Simulation summary

Compound; Space group; System; Method; Remark; Result; experimental value
ilmenite-type CuVO3; R-3; -; AMSET without the carriers' screening of phonons (r²SCAN's bands fitted to HSE06's, with spin-orbit coupling); -; "fraction of electron scattering due to polar phonons in the pure crystal at 300 K 85 %; AMSET peak σS² along the most favourable axis divided by σS² along the least favourable axis at equal n-type doping and 300 K 4.5; maximum n-type power factor along the best axis at 300 K (AMSET) 21.0 μW/(cm K²); n-type electrical conductivity from AMSET at a carrier density of 10¹⁹ cm⁻³ and T = 300 K 14 S/cm; electron drift mobility μ computed using AMSET at a carrier density of 10¹⁹ cm⁻³ and 300 K 9 cm²/Vs"; -
ordered LiIn0.5Al0.5Se2; I-4; -; r²SCAN+rVV10; -; "crystal density 4.02 g/cm^3; energy relative to competing phases -1 meV per atom; crystal binding energy relative to isolated atoms 3.69 eV atom⁻¹"; -
LaIn3; Pm-3m; -; r²SCAN+rVV10; -; "shear modulus 32 GPa; Young modulus 82 GPa"; -
MgHg2Te3; Cc; -; MPB, on r²SCAN+rVV10 with the gap of HSE06; -; shortest wavelength with anomalous dispersion in a waveguide 1450 nm; -
Ag2BeSnS4; I-42m; -; HSE; -; theoretical band gap 1.45 eV; -
Ga4SnSb2Te; I-42m; -; Boltzmann equation in r²SCAN+rVV10; -; "coherence fraction κ_C/(κ_P + κ_C) at 300 K from r2SCAN BTE calculations 1.04 %; max/min LTC anisotropy at 300 K (DFT-r2SCAN + BTE) 1.12; lattice contribution to the thermal conductivity along the least conducting axis at 300 K, calculated by solving the BTE with the r²SCAN functional 13.39 W/m·K; mean phonon Γ/ω at 300 K (r2SCAN BTE) 0.74 %; directionally averaged lattice thermal conductivity κ_L at 300 K from the r2SCAN phonon BTE 14.43 W/m·K; average κ_lat (r2SCAN+vdW, 300 K, grain size 20 nm) 2.833 W/m·K"; -
LaIn3S6; P21/m; -; r²SCAN's bands fitted to HSE06's (with spin-orbit coupling); -; HSE06+SOC band gap of the bands used 2.00 eV; -
ZrMoN2; P63/mmc; temperature: 300, grain: 20; Boltzmann equation in r²SCAN+rVV10; -; "mean phonon Γ/ω at 300 K (r2SCAN BTE) 0.62 %; coherence fraction κ_C/(κ_P + κ_C) at 300 K from r2SCAN BTE calculations 0.52 %"; -
ordered Sb2Te1.5Se1.5; P21/m; -; r²SCAN+rVV10; -; "crystal density 5.98 g/cm^3; energy relative to competing phases 34 meV per atom; crystal binding energy relative to isolated atoms 2.86 eV atom⁻¹"; -
Ni9In3H2; P-3m1; -; Meep, on r²SCAN; -; "wire-grid extinction ratio (ER) at λ = 193 nm 25.5 dB; wire grid polarizer transmission (193 nm) 28 %"; -
CaTaN2; R-3m; -; GGA-PBEsol; -; ρ(300 K) 38.8 μΩ-cm; -
chalcopyrite ZnSnAs2; -; -; r²SCAN+rVV10; -; "crystal density 5.55 g/cm^3; energy relative to competing phases -98 meV per atom; crystal binding energy relative to isolated atoms 3.07 eV atom⁻¹"; density 5.534 g/cm³ (chalcopyrite, X-ray)
LuBiS3; Pnma; -; HSE; -; theoretical band gap 2.36 eV; -
Mg8Ag; I4/mmm; -; r²SCAN; -; "crystal density 2.61 g/cm^3; energy relative to competing phases 45 meV per atom; crystal binding energy relative to isolated atoms 1.86 eV atom⁻¹; DOS at E_F 0.383 per eV per atom"; -
La3Sb3N; C2/m; -; r²SCAN+rVV10; -; mean atomic volume 29.1 Å³/atom; -
Ho3SnN; Pm-3m; -; GGA-PBEsol; -; "shear modulus 66 GPa; Young modulus 164 GPa"; -
Zr2Ga3; Fdd2; -; r²SCAN+rVV10; -; "bandwidth of hyperbolic dispersion 0.00 eV; C* 4; L* 76; CIELAB a* 1; b* component in CIE L*a*b* color space 4; lowest plasma energy E_p over electric-field directions 2.63 eV"; -
ZnNi2O4; I41/a; -; Boltzmann equation in r²SCAN+U; -; "off-diagonal share of the phonon thermal conductivity at 300 K in an r2SCAN+U BTE calculation 1.68 %; mean relative phonon linewidth at 300 K (BTE, r2SCAN+U) 1.05 %"; -
Ca2LaCu6; Imma; -; r²SCAN; -; net magnetization 0.00 μB per atom; -
LiScVO4; Imma; temperature: 300, mass of: Li, mass: 60.0; Boltzmann equation in r²SCAN, with Li's mass set to 60; without scattering by spins; "κ_L along b at 300 K (r2SCAN, phonon BTE, modified mass for one element) 4.48 W/m·K; lattice thermal conductivity along the c axis at 300 K (BTE, r2SCAN, one element's mass modified) 5.04 W/m·K"; -
Ra3Si6O9N4; P3; -; Meep, on r²SCAN with the gap of HSE06; -; efficiency of one zone of a flat lens at a wavelength of 365 nm 36 %; -
TiWNi6; P-6m2; -; r²SCAN, from the Fermi surface; -; average Drude plasma frequency 3.17 eV; -
ordered Ba0.5Sr0.5CeO3; P21/m; -; AMSET (on r²SCAN's bands); -; "photodiode electron mobility μ_n 0.2 cm²/Vs; hole mobility in the photodiode 8.4 cm²/Vs"; -
sulvanite-type Cu3NbTe4; -; -; DD-RSH-CAM with spin-orbit coupling; -; theoretical DD-RSH-CAM direct–fundamental gap difference E_g,dir − E_g 0.62 eV; -
Dy6Ni2Si; Immm; -; r²SCAN; -; "bandwidth of hyperbolic dispersion 0.00 eV; C* 1; L* 77; CIELAB a* 0.00; b* component in CIE L*a*b* color space 1; lowest plasma energy E_p over electric-field directions 1.91 eV"; -
Ba3Lu4O9; R3; -; HSE; without LO-TO splitting; highest optical phonon frequency at Γ 678 cm^-1; -
CaNi2F6; P-31m; (10-11) slab; r²SCAN+U; -; ionization energy 7.64 eV; -
Y2Zr3Si4; P21/c; -; r²SCAN, harmonic; -; "r2SCAN frequency of the lowest optical mode at Γ (negative values denote imaginary frequencies) 118 cm^-1; r2SCAN maximum zone-center phonon frequency without the nonanalytic correction 362 cm^-1; lowest wavenumber of the cell-doubling phonons calculated with r2SCAN (negative if imaginary) 71 cm^-1; r2SCAN imaginary soft-mode frequency (most negative value, 0 if none) 0 cm^-1; upper limit of the r2SCAN phonon spectrum 362 cm^-1; ⟨ω_ph⟩ (r2SCAN) 213 cm^-1"; -
RbHoBr4; C2/c; -; the Bethe-Salpeter equation (on r²SCAN's bands); -; "BSE binding energy of the lowest singlet exciton 1.685 eV; singlet–triplet energy gap ΔE_ST 137.1 meV; first bright exciton's oscillator strength in its most strongly absorbed polarisation 0.7 per nm³; total oscillator strength f_tot of the first bright exciton 0.23 per nm³; energy of the first non-dark singlet exciton relative to the lowest singlet 169 meV; energy of the first bright exciton relative to the lowest singlet exciton 363 meV"; -
Mg2GaSbO6; R3; temperature: 300; r²SCAN; -; "κ_L along the highest-κ direction at 300 K (r2SCAN, BTE) 11.30 W/m·K; κ_L (avg., isotopically pure, 300 K, r2SCAN-BTE) 11.07 W/m·K; four-phonon (4ph) share of scattering among the phonons responsible for heat transport at 300 K from the Peierls–Boltzmann equation in r2SCAN 3.4 %; MFP below which phonons contribute 50% of κ_lat at 300 K (r²SCAN, BTE) 65.4 nm; κ_lat along the a axis at 300 K from the phonon Boltzmann equation in r2SCAN 11.30 W/m·K; lattice thermal conductivity along the b axis at 300 K (BTE, r2SCAN) 11.30 W/m·K"; -
ScCrMn; Amm2; -; r²SCAN; -; "crystal density 4.79 g/cm^3; energy relative to competing phases 44 meV per atom; crystal binding energy relative to isolated atoms 3.61 eV atom⁻¹; DOS at E_F 0.78 per eV per atom"; -
SrCd3O4; Cmmm; -; r²SCAN0; -; static ε_r 18.2; -